DFT results

When n = 3 Ruddlesden-Popper Ca4Ti3O10 is calculated with r2SCAN meta-GGA, the electron effective mass is 0.96 m_e. We ran r2SCAN+U on Rb2V3F8 (#12) and found that its electron effective mass is 0.61 m_e. When Cs2AgNbS4 (#70) is calculated with r2SCAN+rVV10, the electron effective mass is 3.70 m_e. We ran r2SCAN+U+rVV10 on CsGeVCl6 (#149) and found that its electron effective mass is 6.70 m_e. When C8H12Cl2CuN6 (P21/c) is calculated with r2SCAN+rVV10, the electron effective mass is 24.00 m_e. When sodalite-type Sr4Al6O12Te is calculated with r2SCAN meta-GGA, the electron effective mass is 0.39 m_e. When Cs6Br3ClF2 (C2/m) is calculated with r2SCAN+rVV10, the electron effective mass is 0.40 m_e. When K2Cu2ThTe4 (#12) is calculated with r2SCAN+rVV10, the electron effective mass is 0.59 m_e. We ran r2SCAN meta-GGA on Bi2InS4F (C2/m) and found that its electron effective mass is 0.88 m_e. When C4H16In2N2S7Sb2 (C2/c) is calculated with r2SCAN+rVV10, the electron effective mass is 1.70 m_e. When Co6OF11 (#8) is calculated with r2SCAN+U, the electron effective mass is 31.00 m_e. When Ge2B2O5 (#1) is calculated with r2SCAN meta-GGA, the electron effective mass is 1.40 m_e. We ran r2SCAN+rVV10 on Na3SbTe3 (P213) and found that its electron effective mass is 3.00 m_e. When Cs2NaAlH6 (#166) is calculated with r2SCAN meta-GGA, the electron effective mass is 0.42 m_e. We ran r2SCAN+rVV10 on C10H18N2NiO8 (#14) and found that its electron effective mass is 11.00 m_e. We ran r2SCAN+rVV10 on Sr(OH)Cl·2H2O (#129) and found that its electron effective mass is 0.47 m_e. When Ti2CoRhSb2 (#6) is calculated with r2SCAN meta-GGA, the electron effective mass is 2.60 m_e. We ran r2SCAN+rVV10 on K2PmInCl6 (R3) and found that its electron effective mass is 3.10 m_e. We ran r2SCAN meta-GGA on KFeNp2S4 (#63) and found that its electron effective mass is 0.55 m_e. We ran r2SCAN+U on Na3CeY2O6 (C2/m) and found that its electron effective mass is 1.30 m_e. We ran r2SCAN meta-GGA on Hf2ON2 (P1) and found that its electron effective mass is 0.67 m_e. When AgAuF4 (#70) is calculated with r2SCAN meta-GGA, the electron effective mass is 5.60 m_e. We ran r2SCAN+U on V(PO4)Cl (#15) and found that its electron effective mass is 3.30 m_e. When LiAgCaBr4 (#74) is calculated with r2SCAN+rVV10, the electron effective mass is 0.36 m_e.